Calculated properties

crystal	case	functional	remark	enthalpy relative to the separated reactants at 298 K [kJ mol⁻¹]
reactant complex of the gas-phase abstraction Pt(CH3)2(cod) + Br → Pt(CH2)(CH3)(cod) + HBr	doublet; cod: 1,5-cyclooctadiene	PBE0-D3(BJ)//ωB97X-D3(BJ)	not checked against measurements	-106.2
product complex of the gas-phase ligand exchange Rh(hfac)(CO)2 + SiH2Cl2 → RhCl(CO)2 + SiH2ClOC(CF3)(CHC(CF3)(O))	singlet; hfac: hexafluoroacetylacetonate	PW6B95-D3(BJ)//ωB97X-D3(BJ)	not checked against measurements	1.7
product complex of the gas-phase abstraction MoHCp(CO)3 + O → MoCp(CO)3 + OH	in the S = 1 spin state	PBE0-D3(BJ)//ωB97X-D3(BJ)	not checked against measurements	-257.0
reactant complex of the gas-phase abstraction Cu(iPr-amd) + O → Cu(CH3CH(CH3)NC(CH3)NC(CH3)CH3) + OH	triplet; iPr-amd: N,N'-diisopropylacetamidinate	PBE0-D3(BJ)//ωB97X-D3(BJ)	not checked against measurements	-267.3
product complex of the gas-phase protolysis Ir(acac)(CO)2 + CH3SH → Ir(CH3S)(CO)2 + Hacac	singlet; Hacac: acetylacetone (enol), acac: acetylacetonate	PW6B95-D3(BJ)//ωB97X-D3(BJ)	not checked against measurements	-6.5
intermediate complex in the gas-phase protolytic reaction between Mo(CH<sub>2</sub>CHCH<sub>2</sub>)<sub>4</sub> and HCl forming Mo(CH<sub>2</sub>CHCH<sub>2</sub>)<sub>3</sub>Cl and CH<sub>3</sub>CHCH<sub>2</sub>	spin multiplicity 1, reacting bonds limited to the existing Mo-C and the new H-C	PBE0-D3(BJ)//ωB97X-D3(BJ)	not checked against measurements	52.7
gas-phase ligand-exchange intermediate (reactants BBr<sub>3</sub> + TiCl<sub>4</sub>, products BBr<sub>2</sub>Cl + TiBrCl<sub>3</sub>)	in the singlet state, with the new bonds and those yet to be cleaved	r2SCAN-D4//ωB97X-D3(BJ)	not checked against measurements	25.9
intermediate of the gas-phase ligand exchange PtF6 + SiH3N(CH3)2 → Pt(N(CH3)2)F5 + SiH3F	triplet, whose only reacting bonds are the old Pt-F and the new Si-F	PW6B95-D3(BJ)//ωB97X-D3(BJ)	not checked against measurements; strong spin-orbit coupling is left out	-285.5
reactant complex of the gas-phase protolysis Sc(Me-amd)Cp2 + CH3OH → Sc(CH3O)Cp2 + HMe-amd	singlet; HMe-amd: N,N'-dimethylacetamidine, Me-amd: N,N'-dimethylacetamidinate	PBE0-D3(BJ)//ωB97X-D3(BJ)	not checked against measurements	-25.4
post-reaction complex of the ligand exchange Hf(CH<sub>3</sub>O)(CH<sub>3</sub>)<sub>3</sub> + Al(CH<sub>3</sub>)<sub>3</sub> → Hf(CH<sub>3</sub>)<sub>4</sub> + Al(CH<sub>3</sub>O)(CH<sub>3</sub>)<sub>2</sub> in the gas phase	in the singlet electronic state	PBE0-D3(BJ)//ωB97X-D3(BJ)	not checked against measurements	-99.1
reactant complex for gas-phase oxidative addition of Si₂H₆ to RhCl₃ to give Rh(SiH₃)₂Cl₃	singlet state	PW6B95-D3(BJ)//ωB97X-D3(BJ)	not checked against measurements; a ground state's spin is unsure	-82.9
the reactant complex of the gas-phase protolysis RuCl2(CO)3 + HI → RuClI(CO)3 + HCl	singlet	PBE0-D3(BJ)//ωB97X-D3(BJ)	not checked against measurements	-61.5
the reactant complex of the gas-phase ligand exchange WBr5 + SiH3N(CH3)2 → W(N(CH3)2)Br4 + SiH3Br	doublet	ωB97M-V//ωB97X-D3(BJ)	not checked against measurements; strong spin-orbit coupling is left out	-69.7
the reactant complex of the gas-phase protolysis SiF3OH + H2O → SiF2(OH)2 + HF	singlet	r2SCAN-D4//ωB97X-D3(BJ)	not checked against measurements	-30.7
product complex of the gas-phase abstraction Al(CH3CH(CH3)O)(CH3)2 + CF3 → Al(CH3CH(CH2)O)(CH3)2 + CHF3	doublet state	PBE0-D3(BJ)//ωB97X-D3(BJ)	not checked against measurements	-31.0
pre-reactive complex for the protonolysis reaction Sn(NH<sub>2</sub>)<sub>2</sub>Cl<sub>2</sub> + NH<sub>3</sub> → Sn(NH<sub>2</sub>)<sub>3</sub>Cl + HCl in the gas phase	in the singlet electronic state	PBE0-D3(BJ)//ωB97X-D3(BJ)	not checked against measurements	-48.2
the product complex of the gas-phase silylation SnCl2 + Si2Cl6 → Sn(SiCl3)Cl + SiCl4	singlet	PW6B95-D3(BJ)//ωB97X-D3(BJ)	not checked against measurements	3.0
reactant complex (RC) for the insertion reaction TiI₄ + GeH₂ → Ti(GeH₂I)I₃ in the gas phase	singlet state	r2SCAN-D4//ωB97X-D3(BJ)	not checked against measurements	-94.6
pre-reactive complex for the protonolysis reaction ReCl<sub>5</sub> + H<sub>2</sub>O<sub>2</sub> → Re(OOH)Cl<sub>4</sub> + HCl in the gas phase	in the S = 1 spin state	PBE0-D3(BJ)//ωB97X-D3(BJ)	not checked against measurements; strong spin-orbit coupling is left out	-51.2
intermediate of the gas-phase ligand exchange Si(OCH3)4 + SiH3N(CH3)2 → Si(N(CH3)2)(OCH3)3 + SiH3OCH3	in the singlet state, with the new bonds and those yet to be cleaved	ωB97M-V//ωB97X-D3(BJ)	not checked against measurements	25.7
reactant-side complex (gas-phase insertion, WOCl<sub>4</sub> + GeH<sub>2</sub> → WO(GeH<sub>2</sub>Cl)Cl<sub>3</sub>)	in the singlet electronic state	ωB97M-V//ωB97X-D3(BJ)	not checked against measurements	-99.7
product complex of the gas-phase oxygen transfer MoBr4 + N2O → MoOBr4 + N2	in the S = 1 spin state	PW6B95-D3(BJ)//ωB97X-D3(BJ)	not checked against measurements	-208.7
intermediate of the gas-phase ligand exchange Ga(CH3)3 + Al(N(CH3)2)3 → Ga(N(CH3)2)(CH3)2 + Al(N(CH3)2)2(CH3)	in the singlet state, with the new bonds and those yet to be cleaved	PW6B95-D3(BJ)//ωB97X-D3(BJ)	not checked against measurements	-105.8
NbF<sub>4</sub>···GeH<sub>3</sub>F product complex formed by gas-phase abstraction from NbF<sub>5</sub> by GeH<sub>3</sub>	doublet state	PBE0-D3(BJ)//ωB97X-D3(BJ)	not checked against measurements	-64.2
reactant complex for gas-phase oxidative addition of Cl₂ to RhCl(CO) to give RhCl₃(CO)	triplet state	ωB97M-V//ωB97X-D3(BJ)	not checked against measurements	-29.7
the product complex of the gas-phase ligand exchange WH3Cl3 + AlH3 → WH4Cl2 + AlH2Cl	singlet	r2SCAN-D4//ωB97X-D3(BJ)	not checked against measurements	-227.3
exit-channel complex of the protolysis Si(OCH<sub>3</sub>)<sub>4</sub>(g) + N<sub>2</sub>H<sub>4</sub>(g) → Si(NHNH<sub>2</sub>)(OCH<sub>3</sub>)<sub>3</sub>(g) + CH<sub>3</sub>OH(g)	in the singlet electronic state	r2SCAN-D4//ωB97X-D3(BJ)	not checked against measurements	18.8
reactant complex of the gas-phase oxidative addition Rh(Me-amd)(CO) + HI → RhH(Me-amd)I(CO)	singlet; Me-amd: N,N'-dimethylacetamidinate	PW6B95-D3(BJ)//ωB97X-D3(BJ)	not checked against measurements	-84.7
the reactant complex of the gas-phase protolysis Al(CH3CH(CH3)O)(CH3)2 + HBr → Al(CH3)2Br + CH3CH(CH3)OH	singlet	ωB97M-V//ωB97X-D3(BJ)	not checked against measurements	-29.5
pre-reactive complex for the protonolysis reaction SiH<sub>2</sub>I<sub>2</sub> + HN(CH<sub>3</sub>)<sub>2</sub> → SiHI<sub>2</sub>N(CH<sub>3</sub>)<sub>2</sub> + H<sub>2</sub> in the gas phase	in the singlet electronic state	PW6B95-D3(BJ)//ωB97X-D3(BJ)	not checked against measurements	-32.9